Calculated properties

| Crystal | Space group | Case | Functional | Result |
|---|---|---|---|---|
| NiPt8(100) surface | I4/mmm | 8.2 Å slab | GAM | density of states within about 0.2 eV of the Fermi level 1.713 states/eV per atom; spin polarisation near the Fermi level -38.33 %; largest spin moment on one atom 0.916 μB |
| ordered HfTe0.75Se0.25 | C2 | - | mBEEF | volume 22 Å³ per atom |
| BaGeP2(110) surface | I-42d | 15.2 Å slab | HSE06 hybrid DFT | calculated smallest direct gap 1.965 eV |
| SnCs2Cl2At2(100) surface | I4/mmm | 8.3 Å slab | GGA-PBEsol | calculated smallest direct gap 1.765 eV |